Calculated properties

| formula | symmetry | functional | result |
|---|---|---|---|
| BaLa2Ga6 | P6/mmm | r2SCAN meta-GGA | position of the reflectivity dip 620 nm; dip reflectivity R_dip 38 % |
| 8H-CdI2 | P3m1 | r²SCAN+rVV10 shifted to the HSE06 gap | direct absorption edge (α = 1 μm⁻¹) 3.67 eV; computed E_onset − E_g 0.44 eV; direct absorption edge (α = 10 μm⁻¹) 3.94 eV; optical absorption coefficient for vertical transitions at a wavelength of 589 nm 0.00 per μm; ideal solar cell efficiency for a 0.5 μm thick absorber with direct absorption only 0.7 % |
| Y₂FeCu | Amm2, no. 38 | r2SCAN meta-GGA | stiffness matrix element C44 33.0 GPa; stiffness matrix element C55 34.2 GPa; stiffness matrix element C66 35.1 GPa |
| Li2ThP2 | P-3m1 | r2SCAN meta-GGA | Th NQCC (absolute value) 666 MHz; highest Th NQR frequency 200 MHz; electric field gradient V_zz at P 0.54 ×10²¹ V/m²; EFG asymmetry (P) 0.00 |
| Cs₂Au₂SnS₄ | Fddd, no. 70 | r²SCAN+rVV10 | stiffness matrix element C44 5.4 GPa; stiffness matrix element C55 6.0 GPa; stiffness matrix element C66 16.0 GPa |
| MnHfBr₆ | P-31c, no. 163 | HSE06 hybrid DFT | computed energy band gap 3.86 eV |
| BaSr₄Pt | C2/c, no. 15 | r2SCAN meta-GGA | atomic volume 49.4 A^3/atom |
| BaLaPd2Zn2 | P-3m1 | r2SCAN meta-GGA | free-carrier plasma energy without interband screening 4.08 eV; lowest principal unscreened plasma frequency 2.49 eV; lowest plasmon energy 9.67 eV; localized surface plasmon resonance quality factor −ε_1/ε_2 at 633 nm 0.73; α_s (opaque sample) 39 %; visible light transmittance of a 10 nm film 44 % |
| Ag2Au6Sb | C2/m | r2SCAN meta-GGA | σ_abs/V for a small spherical nanoparticle in water at λ = 400–700 nm 20 μm²/μm³; σ_abs/V for a small spherical nanoparticle in water at λ = 700–1350 nm 3.3 μm²/μm³ |
| UOBr₄ | I4/m, no. 87 | r²SCAN+rVV10 | number of electrons in occupied 4p states per Br atom 5.1; occupied Br 4p band center relative to the valence band maximum -1.28 eV |
| Ba₂GdPaO₆ | Fm-3m, no. 225 | r2SCAN meta-GGA | μ_0M 0.47 T |
| Ca₂MgZn₃Ga₄ | P-4m2, no. 115 | r2SCAN meta-GGA | number of electrons in occupied 3d states per Zn atom 9.9; band center ε_3d − E_F of occupied Zn states -7.48 eV; number of electrons in occupied 4s states per Ga atom 1.5; band center ε_4s − E_F of occupied Ga states -6.23 eV; number of electrons in occupied 4p states per Ga atom 3.1; band center ε_4p − E_F of occupied Ga states -2.40 eV |
| La₄MnOS₆ | P6₃mc, no. 186 | r2SCAN meta-GGA | mean Bader basin volume V_Bader of La 20.2 Å^3; mean Bader basin volume V_Bader of Mn 12.1 Å^3; mean Bader basin volume V_Bader of O 13.3 Å^3; mean Bader basin volume V_Bader of S 27.1 Å^3 |
| ordered W₀.₅Mo₀.₅Rh₃ | P-6m2, no. 187 | r2SCAN meta-GGA | L* 85; CIE a* 0.00; CIELAB b* -3; CIELAB chroma C* 3 |
| TlHgAlCl4 | C2/m | r²SCAN+rVV10 | number of electrons in occupied 6s states per Tl atom 2.0; occupied Tl 6s band center relative to the valence band maximum -3.72 eV; number of electrons in occupied 6p states per Tl atom 0.7; number of electrons in occupied 5d states per Hg atom 10; occupied Hg 5d band center relative to the valence band maximum -4.40 eV; number of electrons in occupied 3p states per Al atom 1.5 |
| Y₄Si₂C | C2/m, no. 12 | r2SCAN meta-GGA | atomic volume 21.9 A^3/atom |
| AgPN₂ | I-42d, no. 122 | r²SCAN shifted to the HSE06 gap | direct absorption edge (α = 1 μm⁻¹) 4.39 eV; computed E_onset − E_g 1.03 eV; direct absorption edge (α = 10 μm⁻¹) 5.01 eV; optical absorption coefficient for vertical transitions at a wavelength of 589 nm 0.00 per μm; ideal solar cell efficiency for a 0.5 μm thick absorber with direct absorption only 0.0 % |
| RbTlCu2I4 | I222 | HSE06 hybrid DFT | computed smallest valence-to-conduction band separation at the same k-point 3.75 eV; computed E_gap with SO coupling 2.92 eV; computed direct gap E_g,dir with spin-orbit coupling included 3.01 eV |
| Sc₅Mg₂Rh₂Ag | P4/mbm, no. 127 | r2SCAN meta-GGA | atomic volume 21.2 A^3/atom |
| AlAsO₄ | C222₁, no. 20 | r2SCAN meta-GGA | energy spacing of the two uppermost valence bands 0.26 eV |
| MgSn₂Sb₂ | Cmc2₁, no. 36 | r²SCAN+rVV10 | N(E_F) 0.21 per eV per atom |
| Hf2Mo3B4 | Pnma | r2SCAN meta-GGA | atomic volume 12.0 A^3/atom |
| AcPS | Pnma, no. 62 | r²SCAN+rVV10 | electric field gradient V_zz at P -12.6 ×10²¹ V/m²; EFG asymmetry (P) 0.61 |
| Ca₆Ga₅Al | Cmmm, no. 65 | r2SCAN meta-GGA | atomic volume 24.4 A^3/atom |